First-principles data

We ran r²SCAN+rVV10 on rescaled rev-vdW-DF2 geometries on Ag in place of one Ru atom in the top plane of the Al/Ru-terminated RuAl(110) surface (remark: the same calculation in rev-vdW-DF2 missed its lab check on pure metals; the slab may have a lower magnetic state) and found that its formation energy of substitutional Ag on the Ru site (referenced to the elemental solids) is -0.40 eV and its impurity segregation energy, E(this site) − E(same site type 4.2 Å deep) is -1.07 eV.
When Nb in place of one Rh atom 4.0 Å below the Rh(110) surface is calculated with BEEF-vdW on rescaled rev-vdW-DF2 geometries (remark: the same calculation in rev-vdW-DF2 missed its lab check on pure metals), the formation energy of substitutional Nb on the Rh site (referenced to the elemental solids) is -2.00 eV and the impurity segregation energy, E(this site) − E(same site type 5.2 Å deep) is -0.09 eV.
When Rh in place of one Zr atom 4.6 Å below the Si-terminated ZrSi2(021) surface (axes c < a < b) is calculated with RPBE on rescaled rev-vdW-DF2 geometries (remark: the same calculation in rev-vdW-DF2 missed its lab check on pure metals), the formation energy of substitutional Rh on the Zr site (referenced to the elemental solids) is 2.26 eV.
We ran r²SCAN+rVV10 on rescaled rev-vdW-DF2 geometries on the Pt_Si defect 5.1 Å beneath the Si/Ti-terminated (0001) surface of Ti$_{5}$Si$_{3}$ (remark: the same calculation in rev-vdW-DF2 missed its lab check on pure metals; the slab may have a lower magnetic state) and found that its formation energy of substitutional Pt on the Si site (referenced to the elemental solids) is 0.44 eV.
We ran RPBE on rescaled rev-vdW-DF2 geometries on Pt in place of one Ti atom 5.1 Å below the Si/Ti-terminated TiSi(210) surface (axes b < c < a) (remark: the same calculation in rev-vdW-DF2 missed its lab check on pure metals) and found that its formation energy of substitutional Pt on the Ti site (referenced to the elemental solids) is 1.63 eV.
We ran RPBE on rescaled rev-vdW-DF2 geometries on the S_Ni defect 3.3 Å beneath the Ni/Si-terminated (010) surface of NiSi (lattice parameters b < a < c) (remark: the same calculation in rev-vdW-DF2 missed its lab check on pure metals) and found that its S-for-Ni replacement energy (reservoirs: gaseous H$_{2}$S minus H$_{2}$, ferromagnetic bulk Ni) is 3.40 eV and its impurity segregation energy, E(this site) − E(same site type 5.0 Å deep) is -0.22 eV.
When Re_Ta in a-Ta$_{75}$Si$_{25}$ (arithmetic mean over sites) is calculated with r2SCAN meta-GGA (remark: not checked against measurements; a learned potential made the glass), the substitution energy relative to bulk Re and bulk Ta is -0.46 eV.
We ran BEEF-vdW on rescaled rev-vdW-DF2 geometries on a single Sc-for-Ti substitution 4.0 Å under the terminating Al plane of Al$_{3}$Ti(110) (remark: the same calculation in rev-vdW-DF2 missed its lab check on pure metals) and found that its formation energy of substitutional Sc on the Ti site (referenced to the elemental solids) is 0.21 eV.